Compound; Case; Functional; Effective coordination number (ECN) of As; Mean bond distance of As to its bonded neighbours [Å]
zinc blende Al0.75Sc0.25N with As on 4.17% of the anion sites; stress-free, one quasi-random Al36Sc12N46As2 cell; r2SCAN+rVV10; 4.0; 2.316
rock salt Al0.75Sc0.25N with As on 8.33% of the anion sites; stress-free, one quasi-random Al36Sc12N44As4 cell; r2SCAN+rVV10; 5.6; 2.488